DFT results

PBEsol predicts that CdSiN2 (space group No. 160) (-1% biaxial strain in the (0001) plane) has an energy relative to the unstrained cell of 2.189 meV/atom and a mean in-plane stress, positive in tension of -2.810 GPa.
PBE predicts that LaYAl2O6 (space group R32) (+2.4% biaxial strain in the (0001) plane) has an energy relative to the unstrained cell of 15.92 meV/atom and a mean in-plane stress, positive in tension of 9.787 GPa.
SevenNet-l3i5+D3(BJ) (machine-learned potential) predicts that calcite-type strontium carbonate (space group No. 167) (+3% uniaxial strain along [1-100], other dimensions held) has an energy relative to the unstrained cell of 4.592 meV/atom and a uniaxial stress, positive in tension of 3.295 GPa.
LDA gives Co3Ni3Cd2C2 (space group No. 99) (+0.5% biaxial strain in the (110) plane) (remark: doubtful) an energy relative to the unstrained cell of 0.695 meV/atom and a mean in-plane stress, positive in tension of 1.995 GPa.
revPBE predicts that In3Na5O4 (space group No. 25) (+1% uniaxial strain along [010], other dimensions held) has an energy relative to the unstrained cell of 0.286 meV/atom and a uniaxial stress, positive in tension of 0.470 GPa.
PET-OMat-S (machine-learned potential) predicts that zinc-blende cadmium monosulfide (+1.5% uniaxial strain along [111], other dimensions held) has an energy relative to the unstrained cell of 1.642 meV/atom and a uniaxial stress, positive in tension of 1.316 GPa.
SevenNet-0 (machine-learned potential) gives ordered Si0.5Ge0.25Sn0.25 (space group No. 8) (+0.5% biaxial strain in the (001) plane) an energy relative to the unstrained cell of 0.371 meV/atom and a mean in-plane stress, positive in tension of 0.473 GPa.
PET-OMat-S (machine-learned potential) predicts that stannite copper manganese tin sulfide (space group No. 121) (+0.75% biaxial strain in the (001) plane) has an energy relative to the unstrained cell of 0.525 meV/atom and a mean in-plane stress, positive in tension of 0.542 GPa.
LDA predicts that SnGe3Te4 (space group C2/m) (-3.6% uniaxial strain along [100], other dimensions held) has an energy relative to the unstrained cell of 10.26 meV/atom and a uniaxial stress, positive in tension of -3.462 GPa.
MACE-MPA-0+D3(BJ) (machine-learned potential) gives CsAu3Se2 (space group P-3m1) (-2.25% biaxial strain in the (10-10) plane, other dimensions held) an energy relative to the unstrained cell of 4.922 meV/atom and a mean in-plane stress, positive in tension of -1.299 GPa.
SevenNet-l3i5 (machine-learned potential) predicts that ordered Ge0.5Sn0.5O2 (space group No. 65) (+3% uniaxial strain along [010]) has an energy relative to the unstrained cell of 10.17 meV/atom and a uniaxial stress, positive in tension of 9.256 GPa.
PET-OMAD-S (machine-learned potential) gives InCu3O2 (space group R-3m) (+1.6% biaxial strain in the (0001) plane) an energy relative to the unstrained cell of 1.280 meV/atom and a mean in-plane stress, positive in tension of 0.800 GPa.
PBEsol gives Pt5NiGe2Si2 (space group No. 8) (-2% biaxial strain in the (001) plane) (remark: doubtful: it includes the strain energy of another functional's geometry) an energy relative to the unstrained cell of 17.95 meV/atom.
MACE-MPA-0 (machine-learned potential) gives LiMn2O3 (space group No. 15) (+3% biaxial strain in the (100) plane, other dimensions held) (remark: not the ground state) an energy relative to the unstrained cell of 17.03 meV/atom and a mean in-plane stress, positive in tension of 8.133 GPa.
MACE-MPA-0 (machine-learned potential) predicts that InGa2N2Sb (space group No. 44) (-1% biaxial strain in the (001) plane) has an energy relative to the unstrained cell of 1.112 meV/atom and a mean in-plane stress, positive in tension of -1.056 GPa.
PBEsol predicts that Cu2ScAlO4 (space group P-6m2) (-1.5% biaxial strain in the (11-20) plane) has an energy relative to the unstrained cell of 6.497 meV/atom and a mean in-plane stress, positive in tension of -6.017 GPa.
PBE+D3(BJ) predicts that TlInS3 (space group No. 160) (+2% biaxial strain in the (0001) plane, other dimensions held) has an energy relative to the unstrained cell of 7.502 meV/atom and a mean in-plane stress, positive in tension of 2.706 GPa.
PBEsol predicts that BaSrHf2O6 (space group No. 65) (-1.5% uniaxial strain along [100]) has an energy relative to the unstrained cell of 2.969 meV/atom and a uniaxial stress, positive in tension of -4.341 GPa.
PBEsol predicts that In2GeHfO7 (space group No. 8) (+3% biaxial strain in the (001) plane) has an energy relative to the unstrained cell of 14.70 meV/atom and a mean in-plane stress, positive in tension of 5.632 GPa.
PBEsol gives tetragonal hafnium(IV) oxide (+2.4% uniaxial strain along [001], other dimensions held) (remark: doubtful) an energy relative to the unstrained cell of 5.570 meV/atom.
MACE-MPA-0 (machine-learned potential) predicts that tantalum monoarsenide (space group No. 109) (+1% biaxial strain in the (001) plane) has an energy relative to the unstrained cell of 4.536 meV/atom and a mean in-plane stress, positive in tension of 4.147 GPa.
MACE-MPA-0 (machine-learned potential) predicts that SnGe2SiO8 (space group Pmmm) (+1.5% biaxial strain in the (001) plane) has an energy relative to the unstrained cell of 8.491 meV/atom and a mean in-plane stress, positive in tension of 8.763 GPa.
SevenNet-0 (machine-learned potential) predicts that Hf2TiVO8 (space group No. 10) (+4.5% shear strain between [001] and [010]) has an energy relative to the unstrained cell of 5.811 meV/atom and a shear stress of 3.588 GPa.
PBE predicts that Cs4BiTaF12 (space group P-3m1) (-3% uniaxial strain along [1-100], other dimensions held) has an energy relative to the unstrained cell of 2.591 meV/atom and a uniaxial stress, positive in tension of -0.772 GPa.